La₆As₃PSe₂ [C2/m] by BEEF-vdW → V/N 29.3 A^3/atom
Ba2Mg2AgAu3Zn2 [C2] by DFT-PBEsol → V/N 23.0 A^3/atom
Sc-Ti-Ir compound Sc₂Ti₂Ir₃ [R3̄m], uniaxial [11̄00] strain of +3% by DFT-PBEsol → V/N 17.3 A^3/atom
manganese ruthenium gold antimonide Mn₂RuAuSb₂ [P4̄m2] by PET-OMat-S (machine-learned potential) → V/N 20.2 A^3/atom